compound	symmetry	functional	surface energy γ [J m⁻²]
(411) Ti4As3 surface	I-43d	r²SCAN	1.40
(112) ScAl3O6 surface	Pna21	r²SCAN	1.58